compound  system  method  remark  molecular adsorption energy, E(surface + molecule) − E(surface) − E(molecule) [eV]
α-cristobalite SiO2(101) surface with a single-silanol density of 4.9 nm⁻²  butanethiol adsorbed, 1.63 nm² surface unit cell  r2SCAN+rVV10  not checked against measurements  -0.71